{"formula": "a-InGaZnO4", "case": "Ga atom (bonded to 4 O; 2.98 Å from the defect) at interstitial H (charge -1; as a hydroxyl; nearest metals Zn at 2.5 Å, Ga at 2.6 Å, Ga at 2.6 Å, Zn at 2.7 Å and In at 3.0 Å)", "xc": "r2SCAN", "remark": "not checked against measurements; a learned potential made the glass; it may ionize in a larger cell; metals trap two of the electrons, and in HSE06 such forms are almost never as stable as charge +1; includes a lasting rearrangement of the glass; without the cell's charged background, about 0.2 eV higher per unit of positive charge; with the core hole its sign may differ", "initial-state chemical shift of the Ga 1s binding energy from its mean in the defect-free film [eV]": -0.01, "initial-state Ga 1s core-level binding energy shift relative to the same atom in the defect-free structure [eV]": 0.20}